Simulation summary

Ir₅Mo₄Mg (space group P4/mmm) / DFT-r2SCAN / stiffness matrix element C11 570 GPa / stiffness matrix element C12 86.1 GPa / stiffness matrix element C13 187 GPa / stiffness matrix element C33 393 GPa / stiffness matrix element C44 187 GPa / stiffness matrix element C66 102 GPa
Zn₆Au₂Pd (space group C2/m) / DFT-r2SCAN / stiffness matrix element C11 193 GPa / stiffness matrix element C12 107 GPa / stiffness matrix element C13 82.3 GPa / stiffness matrix element C22 151 GPa / stiffness matrix element C23 135 GPa / stiffness matrix element C33 162 GPa
Pd₂La₂SiAs (space group P6̄m2) / DFT-r2SCAN / stiffness matrix element C11 168 GPa / stiffness matrix element C12 102 GPa / stiffness matrix element C13 58.7 GPa / stiffness matrix element C33 130 GPa / stiffness matrix element C44 36.6 GPa
SrSnAs₂O₈ (space group P3̄) / DFT-r2SCAN / stiffness matrix element C15 2.0 GPa
GaMg₂ (space group P6̄2m) / DFT-r2SCAN / stiffness matrix element C11 97.0 GPa / stiffness matrix element C12 31.0 GPa / stiffness matrix element C13 40.2 GPa / stiffness matrix element C33 56.0 GPa / stiffness matrix element C44 28.1 GPa
GaCo₂YC (space group Cmcm) / DFT-r2SCAN / stiffness matrix element C11 222 GPa / stiffness matrix element C12 83.1 GPa / stiffness matrix element C13 119 GPa / stiffness matrix element C22 244 GPa / stiffness matrix element C23 71.4 GPa / stiffness matrix element C33 253 GPa
Ga₂CuPd₄Ni (space group P4/mmm) / DFT-r2SCAN (remark: elastically unstable) / stiffness matrix element C11 282 GPa / stiffness matrix element C12 76.0 GPa / stiffness matrix element C13 155 GPa / stiffness matrix element C33 250 GPa / stiffness matrix element C44 82.3 GPa / stiffness matrix element C66 -14.6 GPa
Dy₄B₄O₁₁F₂ (space group C2/c) / DFT-r2SCAN / stiffness matrix element C44 55.8 GPa / stiffness matrix element C55 65.7 GPa / stiffness matrix element C66 78.9 GPa / stiffness matrix element C15 -18.8 GPa / stiffness matrix element C25 -12.5 GPa / stiffness matrix element C35 7.0 GPa
La2YGa (space group Cmcm) / DFT-r2SCAN / stiffness matrix element C11 59.7 GPa / stiffness matrix element C12 26.1 GPa / stiffness matrix element C13 24.8 GPa / stiffness matrix element C22 38.1 GPa / stiffness matrix element C23 23.1 GPa / stiffness matrix element C33 59.0 GPa
Sn₂In₇Ca₂ (space group C2/m) / DFT-r2SCAN / stiffness matrix element C11 59.4 GPa / stiffness matrix element C12 34.6 GPa / stiffness matrix element C13 31.1 GPa / stiffness matrix element C22 53.3 GPa / stiffness matrix element C23 38.2 GPa / stiffness matrix element C33 51.9 GPa
ramanite-(Cs) (CsB₅O₆(OH)₄·2H₂O) / r2SCAN+rVV10 / stiffness matrix element C11 29.0 GPa / stiffness matrix element C12 27.6 GPa / stiffness matrix element C13 7.8 GPa / stiffness matrix element C22 58.9 GPa / stiffness matrix element C23 6.5 GPa / stiffness matrix element C33 86.4 GPa
CrMnCuS₄ (space group Imma) / DFT-r2SCAN / stiffness matrix element C44 48.0 GPa / stiffness matrix element C55 49.1 GPa / stiffness matrix element C66 37.6 GPa
Chevrel-phase Mo₆ErSe₈ / DFT-r2SCAN / stiffness matrix element C11 111 GPa / stiffness matrix element C12 49.2 GPa / stiffness matrix element C13 59.2 GPa / stiffness matrix element C33 212 GPa / stiffness matrix element C44 47.4 GPa / stiffness matrix element C14 14.0 GPa
BiPd₈ (space group I4/mmm) / DFT-r2SCAN / stiffness matrix element C11 244 GPa / stiffness matrix element C12 103 GPa / stiffness matrix element C13 153 GPa / stiffness matrix element C33 190 GPa / stiffness matrix element C44 56.6 GPa / stiffness matrix element C66 9.5 GPa
Au₅Ag₂Pt₂ (space group P1̄) / DFT-r2SCAN / stiffness matrix element C24 0.5 GPa / stiffness matrix element C25 10.2 GPa / stiffness matrix element C26 0.7 GPa / stiffness matrix element C34 4.0 GPa / stiffness matrix element C35 1.2 GPa / stiffness matrix element C36 2.3 GPa
Sn₃Ga₂Sr₂ (space group C2/m) / DFT-r2SCAN / stiffness matrix element C44 29.4 GPa / stiffness matrix element C55 18.8 GPa / stiffness matrix element C66 40.1 GPa / stiffness matrix element C15 -12.9 GPa / stiffness matrix element C25 2.3 GPa / stiffness matrix element C35 0.7 GPa